First-principles data

r2SCAN+rVV10 predicts that one N atom on free-standing graphene with a four-atom hole (one C and its three neighbours) (remark: barely checked against measurements) has an E(host) + E(free atom) − E(host + atom) at the lowest-energy site of 7.93 eV, a ΔE relative to ½ N2, deepest site of -3.15 eV and a change in adsorption energy from the pristine sheet to the deepest site, negative if more strongly bound of -7.47 eV.
rev-vdW-DF2 predicts that Ta(CH3)2(NH) adsorbed on the N-terminated (10-11) surface of ε-TaN has a q_Bader(ads) of -0.45 e, an adsorption-induced work function change at a coverage of one adsorbate per 1.12 nm² of -0.58 eV and a wavenumber of the stiffest harmonic adsorbate mode of 3302 1/cm.
r2SCAN+rVV10 gives initially bare Ir(100), after adsorbing 13.6 I per nm² (1.18 nm² cell) (remark: a rebuilt layer, which a real surface needn't reach) a Bader charge before modification (mean), lifted surface Ir bonded to 5 added I of -0.06 e and a post-modification mean Bader charge, lifted surface Ir bonded to 5 added I of 0.11 e.
r2SCAN+rVV10 gives the reaction Si-O + NH3 → Si-NH2 + H-O of one molecule with one Si-O bond in non-crystalline CaMgSi2O6 (transition state for one 1.7 Å Si–O bond chosen for a low TS energy, attacked Si bonded to 5 O, leaving O bonded to 2 Si with a bond angle of 126°) (remark: a learned potential made the glass; other bonds change too) a net atomic charge on the attacked Si (Bader) of 3.22 e, a QTAIM charge of the leaving O atom of -1.58 e, a QTAIM charge of the molecule's N atom of -1.46 e and a Bader charge of the transferred hydrogen of 0.55 e.
HSE gives an O vacancy with added F near the interface of amorphous La2O3 on amorphous SiO2 (1.8 Å into the amorphous La2O3 from interface 1) (remark: one site in one model; a lower electronic state wasn't relaxed; not checked against measurements) a F binding energy with E_F at the conduction band edge of a-La2O3 (free-atom reference, positive = bound) of 7.52 eV.
r2SCAN-D4/SMD//B3LYP-D4 gives the aqueous Ge(OH)3-Cl + HCl reaction (Ge-Cl cleavage) (associative route in 1 M pre-associated etchant with 3 extra explicit solvent waters) (remark: this method missed its lab check) a Gibbs energy of activation at 25 °C taken as the largest increase from the reactants or any preceding minimum of 20.2 kJ mol⁻¹ and a log₁₀(k_TST/s⁻¹) per bond (25 °C, [preassociated etchant] = 1 M) of 9.3.
r²SCAN predicts that interstitial Mg in amorphous Ta40W35Si25 (initial guess: largest voids, structure relaxed, mean across sites) (remark: a learned potential made the glass) has a Bader charge of Mg at rest of 1.53 e, an atomic volume of Mg at its relaxed site from Bader analysis of 5.0 Å^3, a Mg magnetic moment at the energy minimum of 0 μ_B and a nearest-neighbor distance of Mg in the relaxed structure of 2.43 angstrom.
RPBE on rescaled r2SCAN geometries gives a free-standing 1.7 nm thick (100) film of AuAl2 in Fm-3m (11 atomic layers, both faces Al-terminated) (remark: not checked against measurements) a formation energy per atom relative to the bulk compound at 0 K (chemical potential of excess atoms taken from aluminum metal) of 0.191 eV/atom and an excess energy per unit nominal surface area at 0 K with metallic aluminum as the reference for surplus atoms of 1.40 J m⁻².